Ba-Ir-Pt compound Ba$_4$IrPt (R-3m, rhombohedral)
functional: linear response in r²SCAN
e-ph coupling parameter λ from the r²SCAN meta-GGA: 0.21

scandium vanadium molybdenum carbide Sc$_2$VMoC$_4$ (P6$_3$/mmc, hexagonal)
functional: linear response in r²SCAN
e-ph coupling parameter λ from the r²SCAN meta-GGA: 0.79

titanium niobium aluminum carbide Ti$_2$NbAlC$_2$ (P6$_3$/mmc, hexagonal)
functional: linear response in r²SCAN
e-ph coupling parameter λ from the r²SCAN meta-GGA: 0.29

strontium nickel phosphide SrNi$_2$P$_2$ (I4/mmm, tetragonal)
functional: linear response in r²SCAN
e-ph coupling parameter λ from the r²SCAN meta-GGA: 0.60

MAX-phase GaTi$_2$N
functional: linear response in r²SCAN
e-ph coupling parameter λ from the r²SCAN meta-GGA: 0.29

Ra-Pt-Cd compound Ra$_4$Pt$_5$Cd (C2/m, monoclinic)
functional: linear response in r²SCAN
e-ph coupling parameter λ from the r²SCAN meta-GGA: 0.14

BeTaTe (Cmcm)
functional: linear response in r²SCAN
e-ph coupling parameter λ from the r²SCAN meta-GGA: 0.79

titanium vanadium molybdenum carbide Ti$_4$VMo$_3$C$_8$ (R-3m, rhombohedral)
functional: linear response in r²SCAN
e-ph coupling parameter λ from the r²SCAN meta-GGA: 0.80

Cu5CdSn2Te4Se4 (P-42m)
functional: linear response in r²SCAN
e-ph coupling parameter λ from the r²SCAN meta-GGA: 0.12

tantalum boride TaB$_2$ (R-3m, rhombohedral)
functional: linear response in r²SCAN
e-ph coupling parameter λ from the r²SCAN meta-GGA: 0.56

Ba2Pt2Au (Immm)
functional: linear response in r²SCAN
e-ph coupling parameter λ from the r²SCAN meta-GGA: 0.38

Na4F (R-3m)
functional: linear response in r²SCAN
e-ph coupling parameter λ from the r²SCAN meta-GGA: 0.17